Task: estimate the optB86b-vdW on r2SCAN geometries result for dissolved Os in Ti5Si3 (P63/mcm) (rich limits set by the pure elements or spontaneous vacancies, ignoring other compounds) (remark: the same calculation in r2SCAN missed its lab check).
Answer: equilibrium activation energy of diffusion by Ti vacancies, from its most stable site (Ti-rich) 6.34 eV and equilibrium activation energy of diffusion by Ti vacancies, from its most stable site (Si-rich) 4.53 eV

Q: What does r²SCAN give for dissolved Ru in TiSi (Pnma) (rich limits set by the pure elements or spontaneous vacancies, ignoring other compounds) (remark: this method missed its lab check)?
A: The equilibrium activation energy of diffusion by Ti vacancies, from its most stable site (Ti-rich) is 7.80 eV and the equilibrium activation energy of diffusion by Ti vacancies, from its most stable site (Si-rich) is 4.60 eV.